Crystal  Space group  System  Theory  Calculated VBM–CBM gap [eV]  experiment
BiSeI  P21/m, no. 11  -1% biaxial strain parallel to (100)  HSE06+D3(BJ)  2.0  unstrained BiSeI (Pnma): optical gap 1.28 eV (optical absorption)
PtRhNiAl3  P4mm  -1.2% uniaxial strain along [110]  HISS+SOC  0.0  -
orthorhombic ZrPbO3  -  +1% biaxial strain parallel to (001)  HSE06 hybrid DFT  3.9  -
CdSnAs2  Cm  on the lattice of HgSnAs2  PBEsol+D3(BJ)  0.0  unstrained CdSnAs2 (chalcopyrite, I-42d): band gap 0.26 eV (0 K)